DFT results

compound & system & functional & remark & result \\
\hline
planar-constrained hexagonal h-AlN with 16.7% of the cations replaced by Zn and 16.7% by Hf & ε$_{xx}$ = ε$_{yy}$ = +2% referred to the wurtzite phase's (0001) plane, one SQS realization, Al$_{32}$Zn$_{8}$Hf$_{8}$N$_{48}$ & r2SCAN+rVV10 & not checked against measurements & lattice constant a 3.278 Å; lattice constant c 4.496 Å \\
rock salt AlN with Sr on 8.33% of the cation sites and Hf on 8.33% of the cation sites & stress-free, one quasi-random Al40Sr4Hf4N48 cell & r2SCAN meta-GGA & not checked against measurements & lattice constant a 4.251 Å \\
perovskite-type SrZrO$_{3}$ in which magnesium replaces 1 of the zirconium atoms and lanthanum replaces 2 of the strontium atoms in 8 formula units & minimum-energy configuration among those sampled, fully optimized, P1 symmetry, a ≤ b ≤ c in pseudocubic notation & DFT (PBEsol) & not checked against measurements & lattice constant a 4.070 Å; lattice constant b 4.078 Å; lattice constant c 4.078 Å; volume per formula unit 67.66 Å³; mean bond angle at the anions that join octahedra 153.1 degrees; largest deviation of a cell angle from 90° 0.8 degrees \\
NaCl-type MgO with 2 Zr on Mg sites and 2 vacant Mg sites in 16 formula units & lowest-energy configuration found, zero stress, space group C2/m, pseudocubic axes with a ≤ b ≤ c & r2SCAN+rVV10 & not checked against measurements & lattice constant a 4.158 Å; lattice constant b 4.286 Å; lattice constant c 4.286 Å; volume per formula unit 19.09 Å³; largest deviation of a cell angle from 90° 0.6 degrees \\
Zn$_{0.67}$Mg$_{0.33}$O with 4.17% cation-site Si doping compensated by 4.17% cation-site vacancies in the layered-hexagonal (h-BN-type) phase, layers held planar & stress-free, Zn$_{28}$Mg$_{16}$Si$_{2}$O$_{48}$ SQS supercell, one configuration & DFT-LDA & not checked against measurements & lattice constant a 3.390 Å; lattice constant c 4.274 Å \\
Al$_{0.75}$Sc$_{0.25}$N with 6.25% cation-site Hf doping compensated by 2.08% cation-site vacancies in the layered-hexagonal (h-BN-type) phase, layers held planar & ε$_{xx}$ = ε$_{yy}$ = -1% referred to the wurtzite phase's (0001) plane, one SQS realization, Al$_{32}$Sc$_{12}$Hf$_{3}$N$_{48}$ & r2SCAN meta-GGA & not checked against measurements & lattice constant a 3.244 Å; lattice constant c 4.571 Å \\
planar-constrained hexagonal h-GaN with 8.33% of the cations replaced by In & ε$_{xx}$ = ε$_{yy}$ = -1% referred to the wurtzite phase's (0001) plane, one SQS realization, Ga$_{44}$In$_{4}$N$_{48}$ & DFT (PBEsol) & not checked against measurements & lattice constant a 3.180 Å; lattice constant c 5.296 Å \\
Ca-doped wurtzite ZnS with Ca on 41.7% of cation sites & stress-free, Zn$_{28}$Ca$_{20}$S$_{48}$ SQS supercell, one configuration & DFT (PBEsol) & not checked against measurements & lattice constant a 4.145 Å; lattice constant c 6.101 Å \\
Mg/W co-doped rocksalt AlN with 25% Mg and 8.33% W on the cation sites & stress-free, Al$_{32}$Mg$_{12}$W$_{4}$N$_{48}$ SQS supercell, one configuration & r2SCAN meta-GGA & not checked against measurements & lattice constant a 4.144 Å \\
Ca/Si co-doped rocksalt Al$_{0.75}$Sc$_{0.25}$N with 2.08% Ca and 2.08% Si on the cation sites & stress-free, Al$_{34}$Sc$_{12}$SiCaN$_{48}$ SQS supercell, one configuration & r2SCAN meta-GGA & not checked against measurements & lattice constant a 4.191 Å \\
zinc-blende-type GaN alloyed with Sr and Ti at cation fractions of 16.7% and 16.7%, respectively & stress-free, Ga$_{32}$Sr$_{8}$Ti$_{8}$N$_{48}$ SQS supercell, one configuration & DFT (PBEsol) & not checked against measurements & lattice constant a 4.671 Å \\
cation-anion co-doped bulk Al$_{0.67}$Sc$_{0.33}$N in the graphite-like hexagonal phase (sheets held planar, Si replacing 4.17% of cations and C replacing 4.17% of anions) & stress-free, Al$_{30}$Sc$_{16}$Si$_{2}$C$_{2}$N$_{46}$ SQS supercell, one configuration & DFT (PBEsol) & not checked against measurements & lattice constant a 3.425 Å; lattice constant c 4.298 Å \\
Y/P co-substituted Pca2₁ HfO$_{2}$ (Y on 3.12% of cation sites, P on 3.12% of cation sites) & stress-free, Hf$_{30}$YPO$_{64}$ SQS supercell, one configuration & r2SCAN meta-GGA & not checked against measurements & lattice constant a 5.264 Å; lattice constant b 5.039 Å; lattice constant c 5.081 Å \\
perovskite SrTiO3 with 2 Er for Ti and 1 O vacancy in 8 formula units & lowest arrangement found, stress-free, space group P1, pseudocubic axes a ≤ b ≤ c & r2SCAN+rVV10 & not checked against measurements & lattice constant a 3.976 Å; lattice constant b 3.980 Å; lattice constant c 4.038 Å; volume per formula unit 63.90 Å³; mean bond angle at the anions that join octahedra 162.1 degrees; largest deviation of a cell angle from 90° 0.2 degrees \\
zinc blende AlN with Mg on 37.5% of the cation sites and W on 12.5% of the cation sites & stress-free, one quasi-random Al24Mg18W6N48 cell & r2SCAN meta-GGA & not checked against measurements & lattice constant a 4.549 Å \\
Li/Y co-doped rocksalt ZnO with 8.33% Li and 8.33% Y on the cation sites & stress-free, Zn$_{40}$Li$_{4}$Y$_{4}$O$_{48}$ SQS supercell, one configuration & DFT (PBEsol) & not checked against measurements & lattice constant a 4.312 Å \\
planar-constrained hexagonal h-GaN with 12.5% of the cations replaced by Li and 25% by Zr & stress-free, Ga$_{30}$Zr$_{12}$Li$_{6}$N$_{48}$ SQS supercell, one configuration & DFT-LDA & not checked against measurements & lattice constant a 3.428 Å; lattice constant c 4.554 Å \\
zinc blende AlN with Sr on 25% of the cation sites and Sn on 25% of the cation sites & stress-free, one quasi-random Al24Sr12Sn12N48 cell & r2SCAN meta-GGA & not checked against measurements & lattice constant a 4.806 Å \\
Ga/P co-substituted Pca2₁ Hf$_{0.5}$Zr$_{0.5}$O$_{2}$ (Ga on 3.12% of cation sites, P on 3.12% of cation sites) & stress-free, Hf$_{15}$Zr$_{15}$GaPO$_{64}$ SQS supercell, one configuration & DFT-LDA & not checked against measurements & lattice constant a 5.207 Å; lattice constant b 4.991 Å; lattice constant c 5.015 Å \\
Si/Ti co-substituted Pca2₁ HfO$_{2}$ (Si on 6.25% of cation sites, Ti on 6.25% of cation sites) & stress-free, Hf$_{28}$Si$_{2}$Ti$_{2}$O$_{64}$ SQS supercell, one configuration & r2SCAN meta-GGA & not checked against measurements; the polar phase is strongly distorted & lattice constant a 5.339 Å; lattice constant b 4.970 Å; lattice constant c 5.042 Å \\
wurtzite ZnO with Zr on 4.17% of the cation sites and compensating vacancies on 4.17% of the cation sites & stress-free, one quasi-random Zn44Zr2O48 cell & r2SCAN meta-GGA & not checked against measurements & lattice constant a 3.257 Å; lattice constant c 5.162 Å \\
Mn-doped wurtzite ZnO with Mn on 16.7% of cation sites & stress-free, Zn$_{40}$Mn$_{8}$O$_{48}$ SQS supercell, one configuration & HSE06 hybrid DFT & not checked against measurements & lattice constant a 3.274 Å; lattice constant c 5.249 Å \\
zinc-blende-type Al$_{0.75}$Sc$_{0.25}$N alloyed with Mg and Ti at cation fractions of 8.33% and 8.33%, respectively & stress-free, Al$_{28}$Sc$_{12}$Ti$_{4}$Mg$_{4}$N$_{48}$ SQS supercell, one configuration & DFT-LDA & not checked against measurements & lattice constant a 4.500 Å \\
cubic zinc-blende ZnO with Sc substituted on 8.33% of the cation sites and 4.17% of the cation sites left vacant for charge compensation & stress-free, Zn$_{42}$Sc$_{4}$O$_{48}$ SQS supercell, one configuration & r2SCAN+rVV10 & - & lattice constant a 4.541 Å \\